Task: estimate the r2SCAN+U result for CrPaZrO₆ (P3̄1c, no. 163).
Answer: effective density of states at the valence band edge at 300 K 2.2e+20 per cm³, E(VB) − E(VB−1) in the spin channel of the valence-band maximum 0.17 eV and energy spacing ΔE between the α- and β-spin valence-band tops 0.31 eV

Q: What does r2SCAN+U give for GeVO₄ (I4̄, no. 82)?
A: The effective density of states at the valence band edge at 300 K is 3.1e+20 per cm³, the E(VB) − E(VB−1) in the spin channel of the valence-band maximum is 2.80 eV and the energy spacing ΔE between the α- and β-spin valence-band tops is 2.84 eV.

Task: estimate the r2SCAN+U+rVV10 result for CsCrGe₂Br₈ (P3̄, no. 147).
Answer: effective density of states at the valence band edge at 300 K 1.4e+20 per cm³, E(VB) − E(VB−1) in the spin channel of the valence-band maximum 0.24 eV and energy spacing ΔE between the α- and β-spin valence-band tops 0.11 eV

Q: What does r2SCAN+U give for Cs₃UI₂Cl₆ (C2/m, no. 12)?
A: The effective density of states at the valence band edge at 300 K is 2.9e+20 per cm³, the E(VB) − E(VB−1) in the spin channel of the valence-band maximum is 0.01 eV and the energy spacing ΔE between the α- and β-spin valence-band tops is 0.00 eV.

Q: What does r2SCAN+rVV10 give for Pu₂Cl₅ (C2/c, no. 15)?
A: The effective density of states at the valence band edge at 300 K is 1.3e+21 per cm³ and the E(VB) − E(VB−1) in the spin channel of the valence-band maximum is 0.00 eV.

Q: What does r2SCAN+rVV10 give for K₃LaPu₂S₆ (C2/m, no. 12)?
A: The effective density of states at the valence band edge at 300 K is 1.9e+20 per cm³, the E(VB) − E(VB−1) in the spin channel of the valence-band maximum is 0.00 eV and the energy spacing ΔE between the α- and β-spin valence-band tops is 1.71 eV.

Q: What does r2SCAN+rVV10 give for NaPuCl₅ (C2/c, no. 15)?
A: The effective density of states at the valence band edge at 300 K is 1.3e+20 per cm³, the E(VB) − E(VB−1) in the spin channel of the valence-band maximum is 0.23 eV and the energy spacing ΔE between the α- and β-spin valence-band tops is 0.48 eV.

Task: estimate the r2SCAN+U result for NiPtF₆ (R3̄, no. 148).
Answer: effective density of states at the valence band edge at 300 K 4.1e+20 per cm³, E(VB) − E(VB−1) in the spin channel of the valence-band maximum 0.00 eV and energy spacing ΔE between the α- and β-spin valence-band tops 0.06 eV

Q: What does r2SCAN+U give for BaSr₂CrF₈ (P1̄, no. 2)?
A: The effective density of states at the valence band edge at 300 K is 1e+21 per cm³ and the E(VB) − E(VB−1) in the spin channel of the valence-band maximum is 0.30 eV.

Q: What does r2SCAN+U give for LiCrSnF₆ (P312, no. 149)?
A: The effective density of states at the valence band edge at 300 K is 8.4e+19 per cm³, the E(VB) − E(VB−1) in the spin channel of the valence-band maximum is 0.75 eV and the energy spacing ΔE between the α- and β-spin valence-band tops is 0.37 eV.

Task: estimate the r²SCAN result for Cs₂PuB₂O₇ (C2/c, no. 15).
Answer: effective density of states at the valence band edge at 300 K 3e+20 per cm³, E(VB) − E(VB−1) in the spin channel of the valence-band maximum 0.00 eV and energy spacing ΔE between the α- and β-spin valence-band tops 0.44 eV

Task: estimate the r2SCAN+U+rVV10 result for CoSb₂F₁₂ (P1̄, no. 2).
Answer: effective density of states at the valence band edge at 300 K 2.8e+21 per cm³ and E(VB) − E(VB−1) in the spin channel of the valence-band maximum 0.01 eV

Q: What does r²SCAN give for Ru₂OF₅ (P3₁21, no. 152)?
A: The effective density of states at the valence band edge at 300 K is 4.8e+20 per cm³, the E(VB) − E(VB−1) in the spin channel of the valence-band maximum is 0.03 eV and the energy spacing ΔE between the α- and β-spin valence-band tops is 0.05 eV.

Task: estimate the r2SCAN+U+rVV10 result for Na₂TlCrBr₆ (R3, no. 146).
Answer: effective density of states at the valence band edge at 300 K 5e+20 per cm³, E(VB) − E(VB−1) in the spin channel of the valence-band maximum 0.47 eV and energy spacing ΔE between the α- and β-spin valence-band tops 0.03 eV

Q: What does r2SCAN+U give for K₃LiNiO₄ (C2/c, no. 15)?
A: The effective density of states at the valence band edge at 300 K is 9.8e+20 per cm³, the E(VB) − E(VB−1) in the spin channel of the valence-band maximum is 0.00 eV and the energy spacing ΔE between the α- and β-spin valence-band tops is 0.21 eV.

Q: What does r2SCAN+U+rVV10 give for Cr(NH₃)₃Br₃ (P1̄, no. 2)?
A: The effective density of states at the valence band edge at 300 K is 2.7e+20 per cm³, the E(VB) − E(VB−1) in the spin channel of the valence-band maximum is 0.11 eV and the energy spacing ΔE between the α- and β-spin valence-band tops is 0.03 eV.

Q: What does r2SCAN+U give for Na2CaCoCl6 (R3)?
A: The effective density of states at the valence band edge at 300 K is 7.8e+20 per cm³, the E(VB) − E(VB−1) in the spin channel of the valence-band maximum is 0.00 eV and the energy spacing ΔE between the α- and β-spin valence-band tops is 0.03 eV.

Task: estimate the r²SCAN result for Rb₂Pu₃O₈(TeO₃)₂ (P1̄, no. 2).
Answer: effective density of states at the valence band edge at 300 K 3.7e+20 per cm³, E(VB) − E(VB−1) in the spin channel of the valence-band maximum 0.22 eV and energy spacing ΔE between the α- and β-spin valence-band tops 0.26 eV

Q: What does r2SCAN+rVV10 give for K₄ScNp₃S₈ (R3̄m, no. 166)?
A: The effective density of states at the valence band edge at 300 K is 5.6e+19 per cm³, the E(VB) − E(VB−1) in the spin channel of the valence-band maximum is 0.00 eV and the energy spacing ΔE between the α- and β-spin valence-band tops is 2.21 eV.

Task: estimate the r2SCAN+rVV10 result for CsBePuSe3 (P21/m).
Answer: effective density of states at the valence band edge at 300 K 2.6e+20 per cm³, E(VB) − E(VB−1) in the spin channel of the valence-band maximum 0.00 eV and energy spacing ΔE between the α- and β-spin valence-band tops 1.27 eV

Q: What does r²SCAN give for Na₄MgNp₃N₈ (R3̄m, no. 166)?
A: The effective density of states at the valence band edge at 300 K is 7.2e+20 per cm³, the E(VB) − E(VB−1) in the spin channel of the valence-band maximum is 0.06 eV and the energy spacing ΔE between the α- and β-spin valence-band tops is 0.10 eV.

Task: estimate the r2SCAN+rVV10 result for CH₄O₇P₂Pu (P1̄, no. 2).
Answer: effective density of states at the valence band edge at 300 K 6.2e+20 per cm³, E(VB) − E(VB−1) in the spin channel of the valence-band maximum 0.00 eV and energy spacing ΔE between the α- and β-spin valence-band tops 0.73 eV

Task: estimate the r2SCAN+U result for Fr₂LiMoF₆ (Fm3̄m, no. 225).
Answer: effective density of states at the valence band edge at 300 K 3e+21 per cm³, E(VB) − E(VB−1) in the spin channel of the valence-band maximum 0.00 eV and energy spacing ΔE between the α- and β-spin valence-band tops 2.47 eV

Task: estimate the r²SCAN result for ZrNb₃(PO₄)₆ (R3, no. 146).
Answer: effective density of states at the valence band edge at 300 K 5.5e+20 per cm³